Computed values

Formula, Case, Theory, Remark, Result
AlH(CH3)Br adsorbed on the Al/Sc-terminated Al3Sc(111) surface, -, detailed balance with unit sticking on optB88-vdW//rev-vdW-DF2, "the same calculation in rev-vdW-DF2 missed its lab check on binding energies; some starts fell apart, so it may be short-lived", log10 of the desorption rate constant in s⁻¹ at 200 °C -1.2; log10 of the desorption rate constant in s⁻¹ at 300 °C 2.0; log10 of the desorption rate constant in s⁻¹ at 400 °C 4.2
elementary step CCHCHCHC* → CHCHCHC* + C* over Rh(111) in the presence of 6.0 preadsorbed O* per nm², surface cell area 1.01 nm², RPBE//rev-vdW-DF2, -, "forward barrier E_a,fwd, referenced to the adsorbed reactant 2.16 eV; reverse activation barrier from the separately adsorbed products 0.87 eV; coverage-induced shift of the transition-state energy from its clean-surface value, both relative to the gas phase 1.18 eV"
the aqueous equilibrium [Co(H2O)6]²⁺ + F⁻ ⇌ [CoF(H2O)5]⁺ + H2O, -, r²SCAN-D4/SMD//B3LYP-D4 with no outer waters, the same calculation in ωB97M-V/SMD missed its lab check; the method's mean absolute error on like measurements is 8.8 log units, log₁₀ K_bind (25 °C) 14.8
nitrogen incorporated in place of oxygen in an amorphous In-Ga-O network (In-to-Ga ratio of 3 to 1), site average, DD-PBE0, "a learned potential made the glass; not checked against measurements, and a related check on crystals missed", "energy of reaction of ½N2 with the oxygen vacancy of charge +2 to give a filled site of charge -1 (Fermi level at the bottom of the conduction band, negative if energetically favourable) 0.28 eV"
O vacancy near the interface of orthorhombic Hf0.5Zr0.5O2(100) on amorphous SiO2, "5.9 Å into the orthorhombic Hf0.5Zr0.5O2 from interface 1, total charge +1, reaction: H in the O vacancy → the vacancy + H on a nearby anion", r²SCAN + harmonic transition-state theory, "one path at one site in one model; only H's modes are counted, with one too many at the saddle; no tunnelling; not checked against measurements", H/D KIE for the forward step at 125 °C 0.8; H/D KIE for the forward step at 400 °C 0.9
Zn-Ta co-doped wurtzite GaN with 8.33% Zn and 4.17% Ta on the cation sites, "zero external stress, random alloy modelled by one Ga42Zn4Ta2N48 SQS", LDA, not checked against measurements, squared thickness-mode coupling factor k_t² 2.1 %
hydroxylated m-HfO2(-111) slab with 2.3 singly coordinated and 2.3 bridge-bonded OH groups per nm² of surface, "surface Hf atom (bonded to 6 O, and to N of the adsorbate; 1.7 Å below the adsorbate-free surface's top heavy atom; one of 2 alike) beside intact adsorbed Hf(NMe2)4, surface coverage 0.76 nm⁻²", r²SCAN on r²SCAN+rVV10 geometries, "at best metastable, as a reacted form is lower", "ground-state Bader charge of Hf 2.65 e; net Bader charge of the core-ionized hafnium atom, core-hole charge included 2.77 e; range of initial-state Hf 4f7/2 core-level shifts among like atoms (max − min) 0.19 eV"
the gas-phase reaction SiHMe(OEt)2 + H2O → SiHMe(OH)(OEt) + EtOH, -, transition-state theory on r²SCAN-D4//PBE0-D3(BJ), not checked against measurements; the barrier from the reactants' complex may be much higher, "lg(k′/s⁻¹) at 200 °C and 100 Pa coreactant partial pressure, pseudo-first-order -7.6; lg(k′/s⁻¹) at 300 °C and 100 Pa coreactant partial pressure, pseudo-first-order -6.0; lg(k′/s⁻¹) at 400 °C and 100 Pa coreactant partial pressure, pseudo-first-order -4.9"